Calculated properties

Calculations on alpha-NaVO$_3$ (C2/c, no. 15) with r2SCAN+rVV10 yield a formation energy per atom of -2.52 eV per atom. Measurements on it find a formation enthalpy of -1191.6 kJ/mol (monoclinic, 298 K).
With DFT-r2SCAN, we obtain for Rb$_2$Cd$_3$O$_4$ (C2/c, no. 15) a crystallographic density D$_x$ of 5.61 g/cc, a formation energy ΔE$_{cp}$ relative to the most competing phases of 4 meV per atom and a cohesion energy of 3.04 eV per atom.
With DFT-r2SCAN, we obtain for AlSbO4 (I41md) a V/N of 10.2 Å³/atom.
With r2SCAN+rVV10, we obtain for LaCdAsI$_2$ (R3m, no. 160) a hole effective mass in the heaviest direction of 16.22 m₀, a separation ΔE between the top valence band and the next lower band at the hole band edge of 0.00 eV, a minimum energy separation to the next conduction band for states near the CBM of 0.64 eV, a smallest energy separation to the next band among states near the valence band maximum of 0.00 eV, a magnitude of the exchange splitting of the conduction band edge of 0.00 eV and an abs(E$_v$↑ − E$_v$↓) of 0.00 eV.
With r2SCAN, from the optical spectrum, we obtain for Hf$_2$MoB$_6$ (R-3m, no. 166) a free-carrier plasma energy of 6.22 eV.
With DFT-HSE06, we obtain for Na$_2$TaNbO$_6$ (R3, no. 146) a theoretical minimum direct band gap of 5.90 eV.
With r2SCAN+rVV10, we obtain for HgSeO2F (P2_1/c) a crystallographic density D$_x$ of 5.65 g/cc, a formation energy ΔE$_{cp}$ relative to the most competing phases of 61 meV per atom and a cohesion energy of 2.95 eV per atom.
With r2SCAN+rVV10, we obtain for LiSr$_2$CuH$_6$ (Fm-3m, no. 225) a crystallographic density D$_x$ of 3.93 g/cc, a formation energy ΔE$_{cp}$ relative to the most competing phases of 21 meV per atom and a cohesion energy of 2.87 eV per atom.
Calculations on Li$_2$CoO$_2$F (Cm, no. 8) with r2SCAN+U yield a crystallographic density D$_x$ of 4.26 g/cc and a formation energy ΔE$_{cp}$ relative to the most competing phases of 22 meV per atom.
With DFT-r2SCAN, we obtain for SrAg$_4$Cd$_2$ (I4/mmm, no. 139) an orientationally averaged coefficient of linear thermal expansion α$_L$ at room temperature from fully quasiharmonic r²SCAN calculations of 27.9 ppm/°C and a fraction of the positive thermal expansion cancelled by negative-Grüneisen phonons at room temperature (r2SCAN) of 0.0 %.
Calculations on SiSe (Cmcm, no. 63) with vdW-DF-cx yield a crystallographic density D$_x$ of 3.68 g/cc and a DOS(E$_F$) of 0.048 per eV per atom.
Calculations on LuAgCd$_2$Se$_4$ (P3m1, no. 156) (temperature: 300, bands: hse06, carriers: electrons, doping: 19) with strained cells' levels (r2SCAN, without spin-orbit coupling) yield a conduction-band deformation potential of 4.4 eV.